Simulation summary

Task: estimate the GW (G0W0@r2SCAN) result for a nanosheet of PtS$_2$Cl$_2$ (C2/m) (N = 4 layers).
Answer: calculated minimum direct band gap 1.821 eV

Q: What does HISS give for a substitutional O impurity at the S site ($\mathrm{O_{S}}$) (site 2 of 3) in Cu$_2$ZnSnS$_3$Se (P1) (1 out of 12) (remark: doubtful: the cell isn't fully relaxed)?
A: The calculated largest energy gap near the Fermi level is 1.946 eV and the calculated E$_{LUMO}$ − E$_{HOMO}$ is 1.946 eV.

Q: What does r²SCAN give for a neutral Al vacancy (site 3 of 3) in InAl3As4 (P3m1) (32-atom cell) (remark: doubtful: the moment doesn't fit the electron count, so bands are partly filled on this k-mesh)?
A: The net spin magnetization integrated over the cell is 1.558 Bohr magnetons and the maximum spin magnetic moment on a single atom is 0.194 Bohr magnetons.

Q: What does r²SCAN give for a substitutional Co impurity at the Ge site ($\mathrm{Co_{Ge}}$) in chalcopyrite ZnGeP$_2$ (I-42d) (1 out of 8)?
A: The net spin magnetization integrated over the cell is 1 Bohr magnetons and the maximum spin magnetic moment on a single atom is 1.097 Bohr magnetons.

Q: What does r²SCAN give for LaZn$_2$GaGe(100) (Imm2) (d$_{slab}$ = 8.5 Å)?
A: The γ$_{surf}$ is 1.01 J m-2.

Q: What does HSE06 give for a substitutional Te impurity at the Cl site ($\mathrm{Te_{Cl}}$) in Na$_3$InCl$_6$ (R-3) (1 out of 18)?
A: The calculated largest energy gap near the Fermi level is 1.836 eV, the calculated E$_{LUMO}$ − E$_{HOMO}$ is 1.540 eV, the net spin magnetization integrated over the cell is 1 Bohr magnetons and the maximum spin magnetic moment on a single atom is 0.614 Bohr magnetons.

Task: estimate the r2SCAN+D3(BJ)-ATM result for the (001) surface of Mg6Pd5Sn (Immm) (13.3 Å film).
Answer: γ$_{surf}$ 1.39 J m-2

Task: estimate the PET-OMat-S+D3(BJ) (machine-learned potential) result for Cu$_4$In$_4$TeSe$_3$S$_4$ (P1).
Answer: formation energy per atom -0.40 eV per atom

Task: estimate the HSE06 result for Ti$_4$AuGaC$_2$ (P-6m2).
Answer: calculated band gap E$_g$ 0.00 eV

Q: What does SevenNet-l3i5 (machine-learned potential) give for Nb$_2$RuTe$_4$(110) (C2/m) (d$_{slab}$ = 7.1 Å)?
A: The γ$_{surf}$ is 0.51 J m-2.

Q: What does PBEsol give for FeSn$_2$ (Fmmm)?
A: The density of electronic states g(E) within roughly 0.4 eV on either side of the Fermi level is 0.531 states/eV per atom and the maximum spin magnetic moment on a single atom is 1.668 Bohr magnetons.
In experiments on FeSn2 (tetragonal, I4/mcm), the ordered moment is 1.6 μB (for Fe, neutron diffraction).

Task: estimate the r²SCAN result for a neutral Al vacancy ($\mathrm{V_{Al}}$) in Sc$_4$AgCu$_2$Al (R-3m) (32-atom supercell, referenced to the pure elements).
Answer: formation energy 1.78 eV